| Compound | Symmetry | System | Theory | Remark | Result |
|---|---|---|---|---|---|
| Σ33(118)[1-10] symmetric tilt GB in bcc Nb | - | - | DFT-r2SCAN | not checked against measurements | work of decohesion to relaxed, pristine free surfaces 4.12 J m⁻²; W$_{sep}$ (perfect crystal, cleaved on the boundary planes) 5.08 J m⁻² |
| the reaction Mo((CH3)3CN)2(NH)* → Mo((CH3)3CN)2N* + H* on Mo/N-terminated β-Mo2N(001) | - | - | RPBE//rev-vdW-DF2 | this method puts whole depositions too far uphill; the program warned about an electronic state | Δ$_r$E for separately adsorbed species 0.28 eV |
| NH$_2$/NH-terminated amorphous Si$_3$N$_4$ (4.3 NH$_2$/nm², 4.3 NH/nm²) | - | reaction N-H* + Mo(MeCp)(CO)2(NO) → N-Mo(CO)2(NO)* + MeCpH (Mo(MeCp)(CO)2(NO) = dicarbonyl(methylcyclopentadienyl)(nitrosyl)molybdenum) at a full inhibitor layer of acetic acid (bound by AcOH + NH2* → C2H3O2* + NH3; 4.3 per nm²), less one molecule per cell,, A = 1.16 nm², P = 10 Pa | transition-state theory on HSE06-D3(BJ)//r2SCAN+rVV10 | not checked against measurements; its edge-sharing tetrahedra may be unusually reactive; one patch of a glass that a learned potential made; the slab has a lower form; with estimated vibrations | log10(net TOF / s⁻¹) at 150 °C, without competing reactions -21.4; log10(net TOF / s⁻¹) at 250 °C, without competing reactions -17.8; log10(net TOF / s⁻¹) at 350 °C, without competing reactions -15.3 |
| amorphous SiO$_2$ with 4.1 OH/nm² | - | band of the C-H stretch of CH2 bonded to C and N (the lower in wavenumber of 2 such; one mode per cell) at the reacting site after the step O-H* + O-Hf(NEtMe)3* → (O)2Hf(NEtMe)2* + HNEtMe (earlier: Hf(NEtMe)4 binds at O-H and loses NEtMe as HNEtMe), 1.5 nm² supercell | r2SCAN+rVV10 | not checked against measurements; one small patch, and a learned potential made the glass; the product may have lower forms | infrared intensity per cell for polarization perpendicular to the surface 41 km/mol |
| the gas-phase dissociation SiOI → SiO + I | - | - | ωB97M-V//ωB97X-D3(BJ) | not checked against measurements | bond strength (BDE, 0 K) 0.35 eV |
| WO3 | P21/c | Ga on W's site | DFT-r2SCAN | this charge state isn't settled | nearest-neighbor Ga-O distance (charge state +2) 1.79 Å; off-center displacement of Ga (charge state +2) 0.78 Å; nearest-neighbor Ga-O distance (charge state +1) 1.81 Å; off-center displacement of Ga (charge state +1) 0.66 Å; nearest-neighbor Ga-O distance (charge state 0) 1.83 Å; off-center displacement of Ga (charge state 0) 0.56 Å |
| an isolated pair of neutral Sc and Ti atoms | - | lowest electronic state found, spin-unrestricted | scalar-relativistic r2SCAN | - | expectation value of the total spin-squared operator S² at r = 0.5 Å 0.75; expectation value of the total spin-squared operator S² at r = 0.6 Å 0.75; expectation value of the total spin-squared operator S² at r = 0.7 Å 0.75; expectation value of the total spin-squared operator S² at r = 0.8 Å 0.75; expectation value of the total spin-squared operator S² at r = 0.9 Å 0.75; expectation value of the total spin-squared operator S² at r = 1 Å 3.76 |
| CH$_3$–Si(111) with 100% coverage of the atop sites | - | - | PBEsol ΔSCF on r2SCAN+rVV10 geometries | - | binding energy E$_b$ of the 2p3/2 level of interior silicon approximately 5 Å deep (with respect to the vacuum level, aligned to one measured peak) 103.20 eV |
| gas-phase DEA reaction CI$_3$ + e⁻ → CI$_2$⁻ + I | - | - | ωB97M-V//ωB97X-D3(BJ) | not checked against measurements | thermochemical threshold at 0 K -0.34 eV |
| amorphous In-Ga-Zn-O (In:Ga:Zn = 2:1:1) | - | O atom (bonded to 3 In and 1 Ga; 3.96 Å from the defect) at interstitial H (charge -1; as H on metal; nearest metals Ga at 1.6 Å, In at 2.1 Å, Ga at 2.9 Å, Ga at 3.3 Å and Ga at 3.7 Å) | LAK on r2SCAN geometries | such values missed their lab check; a learned potential made the glass; usually not the lowest form at this charge; includes a lasting rearrangement of the glass; the sign means little, as η is near 1 | ¹⁷O NMR quadrupolar coupling parameter C_Q 1.55 MHz |
| L10 PdCd | - | single-crystalline, (101) top surface, I ∥ [010], specularity parameter p = 0 at all surfaces | r2SCAN + a Boltzmann size-effect model | not checked against measurements; its bulk resistivity comes from a calculation that missed its lab check | ρ(295 K) of a square wire, w = h = 5 nm 45.2 uOhm cm; ρ(295 K) of a square wire, w = h = 10 nm 24.9 uOhm cm; ρ(295 K) of a square wire, w = h = 20 nm 14.5 uOhm cm |
| gaseous Pb(OH)3⁺ | - | singlet, cation of: trihydroxolead | ωB97X-D3(BJ) | - | centre-to-ligand Pb–O distance 1.983 Å; O–Pb–O angle 120 ° |
| bare bixbyite In2O3(111) | - | surface O atom (bonded to In, and to Mo of the adsorbate; 1.1 Å above the adsorbate-free surface's top heavy atom) beside the adsorbed product of the step MoO2Cl2 → MoO2Cl* + Cl*, coverage 0.56 per nm² | r2SCAN ΔSCF on r2SCAN+rVV10 geometries | its lab check passed, but had no case like this; the product may have lower forms | O 1s binding energy (referenced to the vacuum level of the adsorbate-free surface, calibrated to one measured line) 536.49 eV; O 1s BE shift from the substrate signal 1.55 eV; O 1s initial-state shift vs. the substrate line 1.29 eV; final-state component of the O 1s CLS (referenced to the substrate line) 0.26 eV |
| gaseous GaMe2(CH2SiMe3) | - | name: dimethyl(trimethylsilylmethyl)gallium | PBE0-D3(BJ)//ωB97X-D3(BJ) | not checked against measurements | first adiabatic ionization energy 7.96 eV |
| ordered Hf$_{0.5}$Zr$_{0.5}$O$_2$ | No. 7 | H$_{\mathrm{i}}$–C$_{\mathrm{O}}$ pair, polar orthorhombic phase, Hf and Zr in alternate (001) planes, charge +1, on the O site with 2 Zr at 2.04 to 2.16 Å and 1 Hf at 2.13 Å, atom: O with 1 C at 1.55 Å, 2 Zr at 2.16 to 2.27 Å and 1 Hf at 2.34 Å, 1.5 Å from the defect | DFT-r2SCAN | - | net Bader charge on O in the ground state -1.20 e; shift in the QTAIM atomic charge of O from its value in the defect-free crystal 0.12 e |
| amorphous Al$_2$O$_3$ with 7.2 OH/nm² | - | reaction O-H* + MoO2Cl2 → O-MoO2Cl* + HCl at a full inhibitor layer of trichloro(propyl)silane (bound by Si(nPr)Cl3 + H* → SiC3H7Cl2* + HCl; 2.7 per nm²), less one molecule per cell,, 1.11 nm² surface unit cell | rev-vdW-DF2//r2SCAN+rVV10 | not checked against measurements; one patch of a glass that a learned potential made; the slab has a lower form | reaction energy to the adsorbed products, relative to the separated reactants -0.74 eV; net reaction energy with reactants and products at infinite separation -0.26 eV |
| gaseous WOBr4 | - | name: tetrabromooxotungsten | r2SCAN-D4//ωB97X-D3(BJ) | not checked against measurements | vertical ionization energy 9.49 eV; adiabatic ionization energy (AIE) including structural rearrangement of the cation 9.26 eV; E(neutral) − E(anion) with both at the neutral equilibrium geometry 3.31 eV; adiabatic electron affinity 3.51 eV; anion vertical electron detachment energy (VEDE) 3.59 eV |
| TiTaN2 | I41/amd | W on Ti's site, an ordered alloy | DFT-r2SCAN | - | net Bader charge of tungsten 1.40 e; W magnetic moment 0.0 μ_B; relaxation volume 3.3 Å3; nearest W–N separation 2.17 Å; nearest W–Ta separation 2.74 Å |
| clean W(110) surface | - | inhibitor layer of ethanol (bound by EtOH → C2H5O* + ½ H2), 1.48 nm² surface unit cell | optB88-vdW//r2SCAN+rVV10 | r2SCAN+rVV10 missed its lab check on layers' densities and losses | θ$_{sat}$, until sites run out or further molecules gain over 1.2 eV less than the first 6.7 molecules per nm² |
| α-titanium | - | - | DFT-HSE06 | not checked against measurements; the lattice has imaginary phonons at 295 K in one or more functionals | spin-summed Fermi surface area 23.0 Å⁻²; v$_F$ (Fermi-surface average) 4.79 ×10⁵ m/s; DOS at E$_F$ 0.529 states/(eV atom) |
| aqueous equilibrium [Ce(H2O)8]³⁺ + NH3 ⇌ [Ce(NH3)(H2O)8]³⁺ | - | - | ωB97M-V/C-PCM//B3LYP-D4 with no outer waters | the same calculation in ωB97M-V/SMD missed its lab check | log10 of the stability constant at 25 °C 3.1 |
| bimolecular gas-phase exchange SnCl$_2$ + AlH$_3$ → SnHCl + AlH$_2$Cl | - | - | collision theory for hard spheres 5 Å across | not checked against measurements; no saddle was found, and the real rate may be far lower; the pair may be trapped as a complex | log10 of an upper limit on the rate constant (cm³ molecule⁻¹ s⁻¹) at 100 °C in the high-pressure limit -9.4; log10 of an upper limit on the rate constant (cm³ molecule⁻¹ s⁻¹) at 200 °C in the high-pressure limit -9.3; log10 of an upper limit on the rate constant (cm³ molecule⁻¹ s⁻¹) at 300 °C in the high-pressure limit -9.3; log10 of an upper limit on the rate constant (cm³ molecule⁻¹ s⁻¹) at 400 °C in the high-pressure limit -9.2 |
| the gas-phase reaction MoH2Cp2 + SiCl(OSiH3)3 → MoH2CpCl + Si(OSiH3)3(cyclo[CHCHCHCHCH]) | - | second reactant: a molecular model of a chloride; surface modeled: silica | ωB97X-D3(BJ) | - | reaction entropy change ΔS at 298 K and a pressure of 1 bar 7.6 J/(mol K); zero-point vibrational energy contribution to the heat of reaction -4.5 kJ/mol |
| adlayer of dmpd on Ru(10-11) | - | 0.93 nm² cell, dmpd: 2,4-dimethylpentadienyl | optB88-vdW//rev-vdW-DF2 | not checked against measurements; a forced packing, past saturation | adsorbate formation energy averaged over the layer, 3.2 nm⁻², with chemical potentials set by CH$_4$(g) and H$_2$(g) 5.37 eV |
| amorphous indium-zinc oxide (1:3 In:Zn) | - | Zn atom (bonded to 5 O; 2.54 Å from the defect) at an O vacancy holding two H (charge +2; as one H on metal and a hydroxyl; the missing O was bonded to 1 In and 3 Zn; nearest metals Zn at 2.0 Å, Zn at 2.3 Å, Zn at 2.4 Å, In at 2.4 Å and Zn at 3.2 Å) | LAK on r2SCAN geometries | such values missed their lab check; a learned potential made the glass | ⁶⁷Zn NMR quadrupolar coupling parameter C_Q 10.0 MHz |
| a-InGaZnO$_4$ (low density, 4.75 g/cc) | - | O atom (bonded to 1 In, 1 Ga and 2 Zn; 3.99 Å from the defect) at interstitial H (charge +1; as a hydroxyl; nearest metals Ga at 2.4 Å, In at 2.6 Å, Zn at 2.8 Å, Ga at 3.2 Å and Zn at 3.3 Å) | HSE06 on r2SCAN geometries | such values missed their lab check; a learned potential made the glass | ¹⁷O NMR quadrupolar coupling parameter C_Q 2.04 MHz |
| near-surface diffusion of atomic H into the Rh(111) slab | - | the most weakly bound atom of an adsorbed layer of 10.6 H atoms/nm² (6 per cell), with the others left on the surface, from its most stable site up to 2.15 Å deep to that 2.15 to 4.3 Å deep, no tunneling | BEEF-vdW + harmonic transition-state theory on rescaled rev-vdW-DF2 geometries and vibrations | not checked against measurements | common logarithm of the first-order rate constant (s⁻¹) at 200 °C 7.0; common logarithm of the first-order rate constant (s⁻¹) at 300 °C 8.0; common logarithm of the first-order rate constant (s⁻¹) at 400 °C 8.8 |
| amorphous In-Ga-Zn-O (In:Ga:Zn = 5:1:3) | - | O atom (neighbours Zn at 1.96 Å (which has 4 O), In at 2.09 Å (6 O), In at 2.17 Å (3 O), In at 2.55 Å (6 O); 4.23 Å from the defect) at an O vacancy holding one H (charge 0; as H on metal; the missing O was bonded to 2 In, 1 Ga and 1 Zn; nearest metals Ga at 2.0 Å, In at 2.1 Å, In at 2.2 Å, Zn at 2.4 Å and In at 3.4 Å) | LAK on r2SCAN geometries | a learned potential made the glass; this form is never the stable one in HSE06 | s contribution to the local spin moment in the PAW sphere 0.003 electrons; atomic p spin population (PAW sphere) 0.054 electrons |
| gas-phase dissociation C5Me5H → C9H13 (SMILES CC1=C(C)C(C)=C(C)[CH]1) + CH3 | - | parent molecule: pentamethylcyclopentadiene | r2SCAN-D4//ωB97X-D3(BJ) | not checked against measurements | bond strength (BDE, 0 K) 2.48 eV |
| gaseous MoO2ClI | - | name: chloroiododioxomolybdenum | PBE0-D3(BJ)//ωB97X-D3(BJ) | not checked against measurements; probably a little low, as the bonds to iodine come out too short | E(neutral) − E(anion) with both at the neutral equilibrium geometry 2.15 eV; anion vertical electron detachment energy (VEDE) 3.10 eV |
| elemental silver | No. 225 | decohesion at a (111) layer of copper atoms substituting for silver, Cu areal density 3.42 nm⁻², i.e. 1 per 4 in-plane primitive cells, uncharged cell, interlayer spacing 2.37 Å at the cut | PBEsol on rescaled r2SCAN geometries | the same calculation in r2SCAN missed its lab check | relaxed ΔW$_{sep}$ per Cu atom (bulk-to-surface E$_{seg}$, negative if embrittling) 0.15 eV; relative shift of the relaxed separation work from the pure-crystal value 4.1 % |
| C$_2$H$_4$* + O* → CH$_2$CH* + OH* on Co(0001) | - | - | RPBE//rev-vdW-DF2 | not checked against measurements | Δ$_r$E for separately adsorbed species 0.39 eV |